Formula  Space group  System  Method  Remark  Result
NiZrHfP  #11  -  r²SCAN  -  magnetic moment 0.00 μB per atom
Sn6PdBa2  #164  -  GGA-PBEsol  -  resistivity of a square wire of width 8 nm at 300 K, including spin-orbit coupling 53.1 μΩ·cm
KH2PO3S  #8  -  HSE06+D3  -  magnetic moment 0.00 μB per atom
Cd2SrO3  #71  -  r²SCAN  -  shear modulus 40 GPa; Young's modulus 108 GPa
Mg2Y2La  #63  -  r²SCAN  -  E_f -0.07 eV per atom
AlSm2Ge6  #12  -  r²SCAN  -  phonon-limited electrical resistivity at 300 K in the lowest-resistivity direction 31.06 μΩ·cm
CuCdAlTe3  Cc  temperature: 300  HSE06  -  lattice thermal conductivity along the most conductive direction at 300 K from the Boltzmann transport equation with HSE06 4.64 W/m-K; mean phonon thermal conductivity κph at 300 K for isotopically pure material (Boltzmann transport, HSE06) 4.26 W/m-K; relative contribution of four-phonon processes to the scattering of heat-carrying modes at 300 K, from the Boltzmann transport equation with HSE06 14.0 %; thermal-conductivity-weighted median phonon mean free path at 300 K from HSE06 BTE calculations 168.7 nm; lattice thermal conductivity κa at 300 K (Boltzmann transport, HSE06 hybrid functional) 4.34 W/m-K; lattice thermal conductivity along the b axis at 300 K from the Boltzmann transport equation with HSE06 3.86 W/m-K
CaNiRuB2  C2/c  -  r2SCAN, from the optical spectrum  -  plasma frequency of the Drude term 3.38 eV
SnIn2HgAu2  #115  (201) facet  r²SCAN  -  E_surf 0.57 J/m^2
Sn2Mg5Ba  #71  -  r²SCAN  -  E_f -0.34 eV per atom
Ag2GeTe2S  #36  -  r2SCAN+rVV10  -  bulk elastic modulus 49 GPa
CuRb5O2S  #123  -  r2SCAN+rVV10  -  magnetic moment 0.00 μB per atom
LaBO3  Pnma  -  r2SCAN+rVV10  -  maximum M2 (longitudinal acoustic mode) 1.79 10⁻¹⁵ s³/kg; maximum Brillouin figure of merit n⁷p²/(ρv) 85.0 10⁻⁹ m² s/kg; orientation-averaged dn/dp 3.09 10⁻³ per GPa; maximum stress-optic constant C 5.76 per TPa
CdMgS2  #115  -  r²SCAN  -  r2SCAN-calculated ε_inf 4.52
Ta3O2  #39  -  HSE06  -  V/N 14.2 Å3/atom
Ta2Te2S  #11  -  Eliashberg theory (on r2SCAN's linear response, with PBEsol's spin-orbit correction)  -  r2SCAN electronic specific heat coefficient γ, including any spin-orbit correction 6.97 mJ/(mol K²); Tc (anisotropic Eliashberg, r2SCAN, any SOC correction included) 3.0 K; electron-phonon coupling strength from r²SCAN with any correction for spin-orbit interaction 0.68; Tc (iso. Eliashberg, r2SCAN, incl. any SOC correction) 2.4 K; r2SCAN Fermi-surface spread of the superconducting gap Δk, including any spin-orbit correction 85 %; clean-limit λL (r2SCAN, SOC-corrected where applicable) 154 nm
Mn4ZrSi2  #136  -  r²SCAN  -  magnetic moment 0.00 μB per atom
Zn2AgBO4  #121  -  HSE06 with spin-orbit coupling where it matters, at 300 K  -  hole density-of-states effective mass (HSE06) 3.27 m_e
NaLa2TaO6  P21/c  -  r2SCAN+rVV10  -  E_f -3.42 eV per atom
Mg2Sn2As3P  C2  -  r²SCAN  -  magnetic moment 0.00 μB per atom
Al3FeSr2O8  #4  -  r2SCAN+U, with HSE06's ε∞  -  largest squared coupling factor of the longitudinal thickness mode 9.5 %; g33,max 115.9 mV m/N; maximum piezoelectric energy-harvesting FOM (e31,f)²/(ε_0ε_r) 2.4 GPa; highest piezoelectric coupling k² for thickness-shear vibration 4.7 %
MnNiF6  #148  -  r2SCAN+U  -  percentage of the positive CTE contribution offset by negative-Grüneisen modes at 300 K (r2SCAN+U) 0.00 %; average linear thermal expansivity at T = 300 K from a full QHA calculation with r2SCAN+U 21.7 ppm/K; largest principal coefficient of thermal expansion α_max at 300 K from r2SCAN+U 27.4 ppm/K; lowest eigenvalue α_min of the thermal expansion tensor (r2SCAN+U, T = 300 K) 4.3 ppm/K; r2SCAN+U linear CTE along the least expanding axis at 300 K 4.3 ppm/K
cubic GeTe  #225  gap: own, wavelength: 248, period: 100, width: 30, height: 150  r2SCAN+rVV10, with independent particles  -  248 nm refractive index (RI) of the film 0.33; film k at 248 nm 1.97
Zr3ON  #12  -  r²SCAN  -  calculated energy band gap 0.00 eV
In4YLi3  #42  spin-orbit: if heavy  isotropic Eliashberg theory in r2SCAN  -  Tc (iso. Eliashberg, r2SCAN, incl. any SOC correction) 1.6 K
Nb3NaO8  #14  -  DD-r2SCANH with spin-orbit coupling  -  bandgap difference (lowest direct − fundamental, DD-r2SCANH) 0.00 eV
Sb2Se2S  #166  -  r2SCAN+D4  -  density ρ 5.46 g cm⁻³; ΔE vs. competing phases 25 meV atom⁻¹
MgZr3Tc2  P4/mmm  -  r²SCAN  -  density ρ 7.02 g cm⁻³; ΔE vs. competing phases -6 meV atom⁻¹; atomization energy per atom 5.51 eV per atom; density of states at the Fermi energy 0.64 per eV per atom
Ti2P2O12S  #7  -  HSE06  -  calculated minimum direct energy gap 4.57 eV
1:2 ordered perovskite Ta2MgBa3O9  -  gap: HSE06, wavelength: 589, thickness: 500  an independent-particle absorption spectrum (r2SCAN, shifted to HSE06's gap)  -  calculated offset of the absorption edge above Eg 0.34 eV; index of refraction at 589 nm 2.07; Δn(589 nm) 0.019
NbSeSCl2  P-1  -  r2SCAN+rVV10  -  V/N 23.1 Å3/atom
AlCuOTe  #129  -  r2SCAN, for the best-conducting or the mean polarisation  above a zero of ε1 at 1.98 eV that is too damped to count  lowest plasmon energy for the most conductive or the average polarisation 11.89 eV